Calculated properties

compound	symmetry	case	theory	remark	result
Si(001)-2x1:H	-	neutral C atom on Si's site, 2.36 nm² simulation cell	r2SCAN+rVV10	-	mean C–host bond length with C in the top atomic layer 1.97 Å; average carbon–host bond length (carbon in the second atomic layer) 1.97 Å; mean length of the C atom's bonds to the host (in the third atomic layer (between the dimer rows)) 2.02 Å; mean length of the C atom's bonds to the host (in the third atomic layer (under a dimer row)) 1.98 Å; mean length of the C atom's bonds to the host (in the fourth atomic layer (between the dimer rows)) 2.02 Å; mean length of the C atom's bonds to the host (in the fourth atomic layer (under a dimer row)) 1.98 Å
amorphous HfO2 film surface carrying 6.7 fluorine atoms per nm²	-	ligand transfer F* + Al(C2H5)3 → C2H5* + AlF(C2H5)2, which hands C2H5 to a top Hf atom (originally bonded to 5 F and 1 O), in-plane supercell area: 1.19 nm2	ωB97M-V//r2SCAN+rVV10	r2SCAN+rVV10 missed its lab check on barriers; a higher saddle may lie on the way; a lower path may exist; one patch of a glass that a learned potential made; the barrier may be largely the molecule's release from another site; the surface is metastable, as it has a lower form	ΔE‡ relative to the adsorbed state 0.82 eV; ETS − E_separated reactants -0.74 eV; Ea,rev (from the adsorbed products) 1.10 eV; highest overall barrier between any state and a later state, with the desorption step counted 1.96 eV
wurtzite ZnO	-	Cu-for-Zn substitution adjacent to a Zn-site vacancy (CuZn–VZn), charge -2, spin 1/2, about Cs symmetry, nucleus: O with 1 Cu at 1.82 Å and 2 Zn at 1.88 Å, 1.82 Å from the atom with the most spin	r2SCAN on HSE06 geometries	in a test radical the isotropic part was over 25% off the all-electron value	¹⁷O isotropic hyperfine coupling constant -30.4 MHz; ¹⁷O axial hyperfine parameter b with A∥ = a + 2b -25.7 MHz
C-type Sc2O3	-	Mg-for-Sc substitution (MgSc), ground-state structure at each charge state q	hybrid DFT (HSE06)	not checked against measurements	V_rel (q = -1, EF = VBM) -0.8 Å3; trace of the relaxation volume tensor for q = -1, EF at the CBM -2.1 Å3; change in formation energy per unit tensile biaxial strain in the (001) plane for charge state -1 with the Fermi level at the valence band maximum 10 meV/%; rate of change of the formation energy with uniaxial-stress tensile strain along [110], q = -1, Fermi energy at the valence band edge, lowest value over orientations -1 meV/%; upper limit over orientations of the formation energy vs. tensile strain slope, uniaxial stress along [110], charge -1, Fermi energy at the valence band edge 9 meV/%
gaseous TeMeCl	-	name: chloro(methyl)tellurium	ωB97M-V//ωB97X-D3(BJ)	-	proportion of Te 5p character in the vertically ionised molecular orbital 86 %; proportion of Cl 3p character in the vertically ionised molecular orbital 11 %; r_rms of the orbital vacated on vertical ionisation 1.7 Å
reaction Al(C2H5)(EtCp)* → Al(C2H5)* + (EtCp)* on Al/Ni-terminated NiAl(110)	-	-	harmonic transition-state theory on r2SCAN+rVV10//rev-vdW-DF2	the same calculation in rev-vdW-DF2 missed its lab check on barriers	log10(kf/s⁻¹) at 200 °C 9.7; log10(kf/s⁻¹) at 300 °C 10.2; log10(kf/s⁻¹) at 400 °C 10.5; log10 of the reverse rate coefficient in s⁻¹ per surface site at 300 °C, for unit coverages of the reacting species 8.1
reaction Ru(CH3C(O)CC(CH3)O)(acac)2* → Ru(acac)2* + CH3C(O)CC(CH3)O* on Al-terminated RuAl(100)	-	acac: acetylacetonate	RPBE//rev-vdW-DF2	close to its periodic image, so may depend on the cell's size	activation energy from the adsorbed reactant 0.34 eV
dissociation of [Pb(NO3)(H2O)4]⁺ into [Pb(NO3)(OH)(H2O)2], H2O and H⁺ in water	-	ligand, in any protonation state: nitrate	r2SCAN-D4/SMD//B3LYP-D4 with no outer waters and a literature proton hydration energy	the same calculation in ωB97M-V/SMD missed its lab check; the method's mean absolute error on like measurements is 4.0 log units	pKa value at 25 °C 5.2
amorphous 1:4:1 indium-gallium-zinc oxide	-	Ga atom (neighbours O at 1.93, 1.97, 1.98, 2.02 and 2.34 Å; H at 1.62 Å; nearest metal Ga at 2.83 Å; 1.62 Å from the defect) at interstitial H (charge -1; as H on metal; nearest metals Ga at 1.6 Å, Ga at 2.2 Å, Ga at 3.2 Å, Ga at 3.3 Å and In at 3.4 Å)	HSE06 on r2SCAN geometries	such values missed their lab check; a learned potential made the glass; usually not the lowest form at this charge; includes a lasting rearrangement of the glass; the sign means little, as η is near 1	C_Q (e²qQ/h) of ⁷¹Ga 24.0 MHz; asymmetry ηQ of the quadrupole coupling tensor 0.95
the aqueous reaction HCl + Si(OH)3(N(SiH3)2) → SiCl(OH)3 + SiH3(NHSiH3)	-	undissociated molecules at 1 mol/L in pure water, no explicit solvent	DLPNO-CCSD(T)/CBS//B3LYP-D4 plus ωB97M-V/SMD solvation	checked against only a few measurements	change in Gibbs energy on reaction at 25 °C -29.1 kJ mol⁻¹
Ge diffusion along the Σ7 (321)[-111] symmetric tilt grain boundary in fcc Au	-	-	RPBE	the same calculation in r2SCAN missed its lab check; may depend on the cell's width	energy barrier for Ge interstitial or interstitialcy migration along [-111] 0.38 eV; energy barrier for Ge interstitial or interstitialcy migration along [1-45] 0.52 eV
t-ZrO2:Zn (P42/nmc) with 3.12% Zn on the cation sublattice and 1.56% charge-compensating V_O on the O sublattice	-	polar-phase (111) in-plane lattice, ε∥ = -2%, this phase in its lowest-energy epitaxial orientation, single quasirandom Zr31ZnO63 supercell	r2SCAN+rVV10	-	⟨Z*⟩ of Zn 2.37 e; ⟨Z*⟩ of Zr 5.40 e; ⟨Z*⟩ of O -2.70 e
the gas-phase dissociation W(CO)3(PH3) → W(CO)2(PH3) + CO	-	-	PBE0-D3(BJ)//ωB97X-D3(BJ)	not checked against measurements	energy required to break the bond at T = 0 K 2.54 eV
zinc-blende SiGe	F-43m	Pt on Si's site, an ordered alloy, net spin 2 μB at charge 0 and 1 μB at charge -1	HSE06 + one-dimensional multiphonon theory	the same atoms are lower as another defect; the spin is unsure; from an extrapolated curve; other routes probably dominate; such values missed their lab check badly, and real capture can be far faster	hole capture cross-section σp at 300 K via direct multiphonon emission, defect charge q = -1 before capture 2.7e-18 cm²; hole capture cross-section σp at 150 K via direct multiphonon emission, defect charge q = -1 before capture 1.8e-21 cm²; hole capture cross-section σp at 450 K via direct multiphonon emission, defect charge q = -1 before capture 6.4e-17 cm²; direct multiphonon rate coefficient for hole capture at T = 300 K into the defect with initial charge q = -1 4.7e-11 cm³/s; apparent activation energy Eσ for hole capture at charge -1, from the cross-section near 300 K 0.23 eV
an extra Zn atom in amorphous MgAl2O4	-	charge +2, mean over cells	DFT (r2SCAN)	a learned potential made the glass	Bader net charge qB of Zn at the top of the migration barrier 1.31 e; total magnetization at the diffusion saddle point 0 μB; nearest-neighbor distance of Zn at the transition state of migration 1.89 Å; saddle-point strain energy of the amorphous network during migration 4.54 eV
c-CeO2(110) (fluorite, Fm-3m, free-standing slab, 8 cation layers)	-	relaxed in-plane lattice parameters, as-cut surface areas, clean surfaces	r2SCAN on r2SCAN+rVV10 geometries	not checked against measurements	specific surface energy (mean of both faces) 1.2 J/m²; energy relative to the bulk cubic (fluorite, Fm-3m) phase 383.9 meV per cation; absolute vacuum-level difference between the two surfaces 0.00 eV
amorphous Si3N4 with surface densities of 4.3 NH2 and 4.3 NH per nm²	-	MoF6 adsorbed, 1.16 nm² periodic slab model	rev-vdW-DF2//r2SCAN+rVV10	not checked against measurements; one patch of a glass that a learned potential made; the slab has a lower form	molecular ΔE_ads (negative for binding) -0.95 eV
clean Si(001)-2×1, with one Ga atom just under the site	-	reaction AsH3(g) → AsH2* + H* (dissociative adsorption) at the two atoms of one dimer (bare Si and bare Si), 2.36 nm² cell	rev-vdW-DF2//r2SCAN+rVV10	r2SCAN+rVV10 missed its lab check on barriers; the adsorbed state is at another site	transition-state energy relative to the adsorbed state 0.58 eV
an isolated pair of neutral Kr and Pb atoms	-	lowest electronic state found, relative to the separate atoms	scalar-relativistic LDA	not checked against measurements; lacks spin-orbit coupling, which matters here	interaction energy at a separation of 1.8 Å 12.24 eV; interaction energy at a separation of 2 Å 5.648 eV; interaction energy at a separation of 2.2 Å 2.416 eV; interaction energy at a separation of 2.4 Å 0.860 eV; interaction energy at a separation of 2.6 Å 0.149 eV; interaction energy at a separation of 2.8 Å -0.141 eV
gas-phase dissociative ionization e⁻ + SiPh(OMe) → Si(OMe)⁺ + Ph + 2 e⁻	-	-	B2GP-PLYP-D3(BJ)//ωB97X-D3(BJ)	not checked against measurements	thermochemical threshold at 0 K 9.87 eV
(0001) surface of α-quartz (SiO2) with 9.7 geminal silanol groups per nm²	-	N atom (in C12H33N4Zr; bonded to 2 C and Zr; one of 3 alike) of reacted Zr(NEtMe)4 (turned into C12H33N4Zr (with H from the slab, on O)), adsorption density 0.70 nm⁻²	r2SCAN on r2SCAN+rVV10 geometries	other products may be lower	N Bader charge (ground state) -1.30 e; final-state partial charge on N from Bader analysis, including the charge of the core hole -1.21 e; Bader electrons gained by the adsorbate upon core-hole creation (overestimates the charge transfer) 0.08; spread of the N 1s initial-state shifts across like atoms (highest minus lowest) 0.32 eV
BPSG oxide with atomic ratios B/Si = 3/14 and P/Si = 2/14 (simulation cell Si28B6P4O75)	-	one CO molecule, lowest-energy site in one cell, centered 2.84 Å from the nearest atom of the pristine glass, shortest O–O contact 2.89 Å	r2SCAN+rVV10	not checked against measurements; the glass is a bond-switching model	energy of solution from the gas phase (negative if energetically favourable) -0.29 eV; zero-point energy correction to the solution energy 0.03 eV
aqueous-phase scission of the gallium–phosphorus bond in GaCl2(H2O)-PH2 (a molecular model for GaP) by HBr	-	3 more waters included explicitly, 1 mol dm⁻³ etchant with its components already associated, metal first takes up the new ligand	LC-ωPBE-D3(BJ)/SMD//B3LYP-D4	this method missed its lab check; the metal has fewer neighbors than in many solids, so may react far more easily than its film; the metal may hold too few waters; ωB97M-V's barriers on metals are below measured ones	overall free-energy barrier ΔG‡ (25 °C, largest climb from the reactants or any earlier minimum) 26.6 kJ mol⁻¹; log10 of the pseudo-first-order Eyring rate constant per bond in s⁻¹ at 25 °C and 1 mol/L preassociated etchant 8.1
the gas-phase dissociative ionization e⁻ + TaCl2(NMe2) → TaCl(NMe2) + Cl⁺ + 2 e⁻	-	-	B2GP-PLYP-D3(BJ)//ωB97X-D3(BJ)	not checked against measurements; a ground state's spin is unsure	thermochemical threshold at 0 K 17.81 eV
a regular Si-Si bond near the interface of nitrided SiO2 on Si(001)	-	1.2 Å into the Si from interface 1, total charge 0, reaction: Si-Si + HF → Si-F + H-Si	HISS	one path at one site in one model; not checked against measurements	activation energy of the forward reaction 1.80 eV; reverse energy barrier 1.99 eV; reaction energy (negative = exothermic) -0.19 eV
melt-quenched amorphous InGaZnO4 (quench rate 270 K/ps)	-	In atom (bonded to 6 O; to 5 O without the defect; 3.96 Å from the defect) at interstitial H (charge +1; as a hydroxyl; nearest metals Ga at 2.4 Å, Zn at 2.6 Å, Ga at 2.6 Å, In at 2.7 Å and In at 2.7 Å)	HSE06 on r2SCAN geometries	such values missed their lab check, which had only other elements; a learned potential made the glass	¹¹⁵In quadrupolar coupling constant C_Q 270 MHz
cleavage of the GaCl3–PH3 bond in gas-phase GaCl3(PH3)	-	-	B2GP-PLYP-D3(BJ)//ωB97X-D3(BJ)	not checked against measurements	energy required to break the bond at T = 0 K 0.77 eV
dissociative electron capture by gaseous ZrCl2 to give ZrCl⁻ and atomic chlorine	-	-	CCSD(T)//ωB97X-D3(BJ)	not checked against measurements	thermochemical threshold at 0 K 4.15 eV
wurtzite GaN	#186	As-for-N substitution adjacent to a B-for-Ga substitution (AsN–BGa), ground-state structure at each charge state q	DD-r2SCAN	not checked against measurements	algebraically smallest eigenvalue of Pij, the elastic dipole tensor, in the 0 charge state (positive if the crystal expands) 3.3 eV; intermediate eigenvalue of the elastic dipole tensor in charge state 0 (positive for lattice expansion) 4.5 eV; maximum eigenvalue of the elastic dipole tensor Pij for q = 0 (positive = expansive) 10.1 eV
Si-terminated fluorite-type CoSi2(111) with one Ta adatom per surface cell	-	(Co) subsurface layer 0.77 Å below the top layer as cut, in-plane cell area 147 Å²	LAK + Boltzmann transport	the same calculation in r2SCAN missed its lab check on pure metals	1 − p, with p the Fuchs specularity parameter (0 for specular reflection) 0.628; excess resistivity × film thickness per surface, thick-film limit 11.97 μΩ cm nm; cross section for diffuse scattering per defect 48.5 Å²; excess ρ·t over the clean surface for a normalized defect density of 1 nm⁻² 9.24 μΩ cm nm
amorphous 3:2:1 indium-gallium-zinc oxide	-	O atom (neighbours Ga at 1.86 Å (which has 3 O), Ga at 2.08 Å (6 O), In at 2.16 Å (4 O), In at 2.32 Å (6 O); 3.22 Å from the defect) at an O vacancy holding one H (charge 0; as H on metal; the missing O was bonded to 1 In, 2 Ga and 1 Zn; nearest metals In at 1.8 Å, Ga at 2.0 Å, Zn at 2.2 Å, Ga at 2.5 Å and Ga at 3.5 Å)	LAK on r2SCAN geometries	a learned potential made the glass; it may ionize in a larger cell; this form is never the stable one in HSE06	integrated s spin density within the atom's PAW sphere 0.006 electrons; p-orbital spin population in the atom's PAW sphere 0.056 electrons
Mo substituting for Si at the coincidence interface of tetragonal MoSi2(110) with Si-terminated 3C-SiC(111)	-	Γ = 1/0.71 nm⁻² (antisite atoms), 4:9 surface-cell registry, azimuthal rotation 0.1°, SiC strained -2% and -2.3%	RPBE	the same calculation in r2SCAN missed its lab check; an idealized interface, with no sites tried inside the SiC; includes a transfer of charge that parted faces wouldn't have	ΔW_sep per antisite (Rice–Wang), antisite on the SiC fracture surface, negative if embrittling 2.00 eV